Calculated properties

[GGA-PBEsol] low-cristobalite SiO2(101) (single-silanol coverage: 4.9 nm⁻²), band of the bend of CH bonded to two C and Ru (mixed with the C-C stretch of CH bonded to two C and Ru; wag of CH2 bonded to two C; the 2nd highest in wavenumber of 5 such; one mode per cell) at the reacting site after the step O-H* + Ru(EtCp)(dmpd) → O-Ru(EtCp)* + Hdmpd (dmpd = 2,4-dimethylpentadienyl), cell covering 1.6 square nanometres (remark: not checked against measurements; the product may have lower forms; rough, from few k-points): infrared intensity per cell, sum of the two in-plane polarizations = 6.4 km/mol